When the aqueous-phase ligand substitution [Au(C₂H₅NO₂)(OH)(H₂O)₂]²⁺ + C₂H₄NO₂⁻ → [Au(C₂H₄NO₂)₂]⁺ + 3 H₂O (ligand, in any protonation state: glycinate) is calculated with ωB97M-V/SMD//B3LYP-D4 with no outer waters (remark: this method missed its lab check; the method's mean absolute error on like measurements is 9.3 log units), the log10 of the binding constant at 25 °C is 35.4 and the standard Gibbs energy of reaction at 25 °C is -201.8 kJ/mol. We ran r2SCAN+rVV10 on a singly coordinated O bonded to one Hf near the a-HfO₂/monolayer WSe₂ interface (1.2 Å into the amorphous HfO2 from interface 1, total charge 0, reaction: O-H → bare O + H on a nearby anion) (remark: one path at one site in one model; not checked against measurements) and found that its forward barrier is 1.73 eV, its reverse barrier is 0.52 eV and its reaction energy (final less initial state) is 1.21 eV. We ran LAK on r2SCAN geometries on an O atom (bonded to 3 Ga; 3.86 Å from the defect) at interstitial H (charge +1; as a hydroxyl; nearest metals Ga at 2.3 Å, Ga at 2.4 Å, Ga at 2.4 Å, Ga at 2.5 Å and Ga at 2.9 Å) in non-crystalline Ga₂O₃ (remark: such values missed their lab check; a learned potential made the glass) and found that its quadrupole coupling C_Q of ¹⁷O is 5.03 MHz. We ran HSE06 on the tetragonal P42/nmc phase of HfO₂ in which yttrium replaces 12.5% of the cations, filling consecutive cation planes normal to the polar phase's b axis one at a time, and 3.12% of the oxygen atoms are removed for charge balance (fully relaxed Hf₂₈Y₄O₆₂ supercell) (remark: the same calculation in r2SCAN+rVV10 missed its lab check; the tetragonal cell is distorted, and is tetragonal only on average) and found that its mean static permittivity (at fixed strain) is 25.3, its lowest principal static permittivity (at fixed strain) is 21.8, its middle principal static permittivity (at fixed strain) is 25.4 and its highest principal static permittivity (at fixed strain) is 28.7. When an O atom (bonded to 1 Si at 1.68 Å and 2 Hf at 2.15 to 2.31 Å; bonded to the added Si; 2.1 Å into the monoclinic HfO2(010) from the electrode's outer plane) at Si on Ti's site (0.5 Å outside the electrode's outer plane) in a stack of monoclinic HfO2(010) between TiN(001) electrodes is calculated with r2SCAN ΔSCF (remark: atoms' shifts narrowly missed their lab check; one small model of the interface; the stack has a lower, rebuilt form; the shift's zero is unsure by a few tenths of an eV), the core-level O 1s binding-energy shift (relative to the mean line 3 to 5.5 Å from the metal in the monoclinic HfO2(010) without the defect) is 0.07 eV. When O interstitial in the interfacial region of Al₂O₃ on As-terminated (001) In₀.₅Ga₀.₅As (2.9 Å into the amorphous Al2O3 from interface 1, the upper As-terminated (001) face of In0.5Ga0.5As against Al2O3, bonded to 3 Al at charge -2, Fermi level at the VBM of In0.5Ga0.5As, against O2 molecules) is calculated with HISS (remark: one site in one model; includes a wider rearrangement of the stack; the defect moves or rebonds away from this site; not converged with the cell's size; not checked against measurements), the formation energy (charge -2) is -2.29 eV. We ran r2SCAN molecular dynamics on the recoil ejection of OH from the surface of amorphous SiO₂ carrying 2.1 Me3SiO and 2.1 OH per square nanometre (OH with 1 O-Si bond to the surface given 8.33 eV of translational energy straight out along the normal, its O starting 4.09 Å under the highest atom, single run in a 1.45 nm² cell at 0 K) (remark: may be off, as the trajectory didn't conserve energy well; a learned potential made the glass) and found that its largest displacement in the slab (as the OH comes clear) is 3.06 Å. We ran r2SCAN on Hf on Al's site next to N on O's site in rhombohedral LaAlO3 (R-3c) (charge +2, C1 symmetry, atom: the defect's N, with 1 O, 1 Al, 1 Hf and 3 La as neighbours) and found that its single-atom (Einstein) wavenumber (stiffest axis, with all other atoms held) is 796 cm-1, its single-atom (Einstein) wavenumber (middle axis, with all other atoms held) is 490 cm-1 and its single-atom (Einstein) wavenumber (softest axis, with all other atoms held) is 432 cm-1. We ran HSE06 on interstitial-type Ga defect near the boundary of non-crystalline HfO₂ on non-crystalline In₃GaZn₂O₈ (3.5 Å into the amorphous HfO2 from interface 1, bonded to 5 O at charge +3, bonded to 1 Hf + 3 O at charge +1) (remark: one site in one model; one charge is only metastable; not converged with the cell's size; this method missed its lab check; includes rebonding) and found that its vertical level above valence band of amorphous In3GaZn2O8 (charge +1 to +2) is 0.80 eV, its relaxation energy after the vertical transition (charge +1 to +2) is 1.47 eV and its mass-weighted displacement ΔQ between the charge states (+2/+1) is 6.6 amu^½ Å. We ran r2SCAN on HSE06 geometries on La at the Hf position next to Mg at the Hf position in ordered Hf₀.₅Zr₀.₅O₂ (#7) (polar orthorhombic phase, Hf and Zr in alternate (001) planes, charge 0, spin 1/2, about C1 symmetry, nucleus: Mg with 6 O at 2.00 to 2.27 Å, part of the defect, 3.09 Å from the atom with the most spin) (remark: a lower, rearranged state exists; the isotropic part lacks core polarization) and found that its isotropic ²⁵Mg hyperfine coupling a is 0.26 MHz and its axial ²⁵Mg hyperfine coupling b (A∥ = a + 2b) is -0.11 MHz. When Mg at the Sc position next to N at the O position in cubic Sc₂O₃ (#206) (ground-state structure at each charge state q) is calculated with HSE06 (remark: the supercell may bias an open shell's anisotropy; not checked against measurements), the slope of the formation energy with tensile biaxial strain in the (001) plane (charge +2, Fermi level at the valence band top, minimum over orientations) is -104 meV/%, the slope of the formation energy with tensile biaxial strain in the (001) plane (charge +2, Fermi level at the valence band top, maximum over orientations) is -4 meV/%, the slope of the formation energy with tensile strain under uniaxial stress along [110] (charge +2, Fermi level at the valence band top, minimum over orientations) is -48 meV/% and the slope of the formation energy with tensile strain under uniaxial stress along [110] (charge +2, Fermi level at the valence band top, maximum over orientations) is 40 meV/%. When a Ga atom (bonded to 3 O at 1.86 to 1.89 Å and 1 N at 1.93 Å; bonded to the added N; 0.4 Å into the amorphous InGaZn4O7 from the interface) at an O vacancy with added N (charge +1; 0.2 Å into the amorphous HfO2 from the interface) in a stack of amorphous InGaZn₄O₇ capped with amorphous HfO₂ is calculated with HSE06 (remark: one small model of the interface), the intrinsic-atomic-orbital (IAO) charge of Ga (ground state) is 0.88 e.